Calculated properties

We ran HSE06 on the (110) face of Mg₄Ag₅Sn (P4/mmm) (9.6 Å film) and found that its calculated band gap is 0.0 eV.